Calculated properties

VSBr3 (space group Cmm2) was studied in r2SCAN+U+rVV10 (remark: the magnetic order is undecided), where its net magnetization equals 0.29 μ_B/atom.

RbC6F (space group P3m1) was studied in r2SCAN+rVV10, where its net magnetization equals 0.00 μ_B/atom.